Crystal & Symmetry & System & Functional & E_vac − E_CBM [eV] \\
\hline
triclinic C5H9CdClN2S3(010) surface & P-1, no. 2 & S termination above C, H, H and H, from the bulk band edges & r2SCAN+rVV10 & 2.72 \\
La2ZnO4 & C2/m & (001) surface, ending in O over La, from the bulk band edges & r²SCAN & 2.18 \\
Ba2GaSbS5 & Pnma & (011) surface, ending in BaS over SbS2, from the bulk band edges & r2SCAN+rVV10 & 2.34 \\
wolframite InTaO4(010) surface & P2/c, no. 13 & 2 O termination above In, from the bulk band edges & HSE06 & 2.66 \\